Computed values

Q: What does r2SCAN meta-GGA give for Ce2PoO2 (space group I4/mmm)?
A: The field gradient Vzz (Po) is -1.39 ×10²¹ V/m², the field gradient's asymmetry (Po) is 0.96, the field gradient Vzz (O) is 0.35 ×10²¹ V/m², the field gradient's asymmetry (O) is 0.92, the quadrupole coupling size (O) is 0.219 MHz and the highest NQR line (O) is 0.059 MHz.

Q: What does r²SCAN+U+rVV10 give for Rb3NaMn2Br9 (space group P-3m1)?
A: The field gradient Vzz (Na) is -0.13 ×10²¹ V/m², the field gradient's asymmetry (Na) is 0.00, the quadrupole coupling size (Na) is 0.334 MHz, the highest NQR line (Na) is 0.167 MHz, the field gradient Vzz (Mn) is 0.56 ×10²¹ V/m² and the field gradient's asymmetry (Mn) is 0.00.